First-principles data

SrHgPb (P6_3mc, No. 186), (0001) surface plane, top layer half a layer of Sr, then Hg by r²SCAN -> E_vac − EF 2.5 eV
BaCoO2 (P3_121, No. 152), (10-10) surface plane, top layer half a layer of CoO, then Ba, from the bulk band edges by r²SCAN+U -> E_vac − E_VBM 3.0 eV
AgCuHgGeS4 (I-4, No. 82), Sb on the Ge site (Sb_Ge), under the most favorable growth conditions for the defect by r²SCAN with HSE06 band edges (remark: further charges may be stable) -> formation energy (EF = Eg/2) 0.79 eV
Y2Cr2C3 (C2/m, No. 12), (100) surface plane, top layer Y, then Cr by r²SCAN -> E_vac − EF 3.5 eV